DFT results

Task: estimate the r2SCAN result for Cd_Tl in Tl₂TeCl₂Br₄ (C2/m, no. 12) (1 out of 8).
Answer: average distance from the impurity site to the 11 nearest atoms 3.566 angstrom and ΔV/V (per-atom volumes) 4.136 %

Task: estimate the r2SCAN+D3(BJ) result for CaSn₂Bi₂ (R3̄m, no. 166).
Answer: theoretical E_gap 0.00 eV

Q: What does MS0 give for the (100) surface of TaIr5 (Cmmm) (3.9 Å film)?
A: The DOS within ~0.2 eV of EF is 1.461 states/eV per atom.

Task: estimate the MACE-MPA-0 (machine-learned potential) result for a (100)-oriented LaInOSe₂ surface (P4/nmm, no. 129) (8.2 Å thick film).
Answer: E_surf 0.41 J m⁻²

Q: What does DD-RSH-CAM give for Ta_Hf in K₂PbHfSe₄ (P2/m, no. 10) (1 out of 4) (remark: doubtful: the step to a band edge, which was taken from another method's bands, may not hold here)?
A: The theoretical largest gap near EF is 1.729 eV and the theoretical energy separation between the highest filled and lowest empty states is 1.729 eV.

Q: What does HSE06 give for a neutral H vacancy in Li2SrAsH (Cmcm) (40-atom cell, from the pure elements) (remark: doubtful: it includes the strain energy of another functional's geometry)?
A: The ΔEf is 1.13 eV.

Task: estimate the PBEsol result for Y₈Co₃IrPd₂ (Pm, no. 6).
Answer: volume per atom 21.3 Å3/atom

Q: What does HISS give for the (11-20) surface of Fe2CoNi (R3m) (4.9 Å film)?
A: The magnetic moment is 2.32 μ_B/atom.

Q: What does MACE-MPA-0 (machine-learned potential) give for Ti_Ga in L21 FeCo₂Ga (1 out of 8)?
A: The ΔE_sub is 0.06 eV.

Q: What does r2SCAN give for a (101̄0)-oriented Cr₂Al surface (P3̄m1, no. 164) (14.1 Å thick film) (remark: doubtful)?
A: The shortest interatomic distance is 2.141 angstrom.

Task: estimate the r2SCAN result for a neutral Se vacancy (site 1 of 2) in Sc6SiAs2Se3 (C2/m) (36-atom cell).
Answer: DOS within ~0.4 eV of EF 0.353 states/eV per atom

Task: estimate the HSE06 result for the (100) surface of BiTeS2O (P4/nmm) (11.8 Å film) (remark: doubtful: it includes the strain energy of another functional's geometry).
Answer: E_surf 0.31 J m⁻²

Q: What does r2SCAN give for V_Sc (q = 0) (site 2 of 4) in YScN₂ (Pmm2, no. 25) (relative to the pure elements, supercell of 32 atoms)?
A: The ΔEf is 9.65 eV.

Task: estimate the LDA result for V_As (q = 0) (site 4 of 4) in Al₃As₂Sb (Pm, no. 6) (relative to the pure elements, supercell of 48 atoms) (remark: doubtful: it includes the strain energy of another functional's geometry).
Answer: ΔEf 4.16 eV

Task: estimate the BLYP result for Fe_Co (site 4 of 8) in Co₄NiCu (P3m1, no. 156) (Fe doping level: 12.5%).
Answer: DOS within ~0.4 eV of EF 1.003 states/eV per atom, spin polarisation in the vicinity of the Fermi level -56.78 %, total spin moment ms of the cell 14.58 μ_B and largest local spin magnetic moment μ_spin 2.237 μ_B

Task: estimate the PBEsol result for ordered Ge₀.₃₇₅Sn₀.₆₂₅ (I4̄2m, no. 121).
Answer: formation energy from the elements 0.03 eV/atom